Within PBEsol, wolframite-type scandium orthotantalate is found to have a mean distance from Sc to its 6 nearest neighbours of 2.111 Å.
Within PBEsol, Al4 Ga2 In1 O12 Sc1 [P1, #1] is found to have a mean distance from Sc to its 6 nearest neighbours of 2.094 Å.
Al2 Mg1 O8 Sc2 Zn1 [Imm2, #44] was studied in PBEsol, where its mean distance from Sc to its 6 nearest neighbours equals 2.078 Å.
Within PBE, Al1 N4 Sc2 Y1 [P2/m, #10] is found to have a mean distance from Sc to its 6 nearest neighbours of 2.270 Å.
Within r2SCAN, Y2Sc2AlInN6 [Cm] is found to have a mean distance from Sc to its 6 nearest neighbours of 2.265 Å and a mean distance from Al to its 6 nearest neighbours of 2.209 Å.
Within r2SCAN, Al1 In2 N6 Sc3 [P2/m, #10] is found to have a mean distance from Sc to its 6 nearest neighbours of 2.251 Å and a mean distance from In to its 6 nearest neighbours of 2.307 Å.
Al3 Ga1 N6 Sc2 [C2/m, #12] was studied in PBE, where its mean distance from Sc to its 6 nearest neighbours equals 2.202 Å and its mean distance from Ga to its 6 nearest neighbours equals 2.161 Å.
Within PBEsol, LaSc2S3 [Immm] is found to have a mean distance from Sc to its 6 nearest neighbours of 2.650 Å.
In1 N3 Sc2 [P2<sub>1</sub>/m, #11] was studied in PBEsol, where its mean distance from Sc to its 6 nearest neighbours equals 2.240 Å.
Within PBE, Sc2Sb2Se3Te3 [Pm] is found to have a mean distance from Sc to its 6 nearest neighbours of 2.869 Å.
Within PBEsol, In2 Sb1 Sc1 Se3 Te3 [Imm2, #44] is found to have a mean distance from Sc to its 6 nearest neighbours of 2.850 Å.
Within r2SCAN, Sc3InGa2N6 [Cm] is found to have a mean distance from Sc to its 6 nearest neighbours of 2.232 Å.